{"compound": "trinickel tetraselenide", "space_group": "R3̄m", "system": "at the lattice parameters of Pt₃Se₄", "method": "TM", "density of states within about 0.2 eV of the Fermi level [states/eV per atom]": 0.550}
{"compound": "BaInSiF", "space_group": "P4/nmm", "method": "rSCAN", "density of states within about 0.2 eV of the Fermi level [states/eV per atom]": 0.102}